Calculated properties

VSnSe$_{4}$ (C2/m) by r²SCAN+rVV10 => DOS near E$_{F}$ (about ±0.2 eV) 0.548 states/eV per atom, spin polarization around the Fermi energy 49.36 %, highest spin moment of any atom 1.437 μ_B
Na2SeO4 (Fddd), (010) surface, 10.4 Å film by PBE => conduction band minimum below the vacuum level 3.9 eV
AgCuAl$_{2}$(110) (P4mm), 4.0 Å thick layer by PBEsol => mean distance to the closest neighbouring atom 2.596 angstrom, slab thickness between the outermost nuclei 2.142 angstrom, minimum nearest-neighbour distance 2.477 angstrom
CdZnTe$_{2}$(11$\bar{2}$0) (P3m1), 13.3 Å thick layer by PBE0@PBE => theoretical band gap 2.9 eV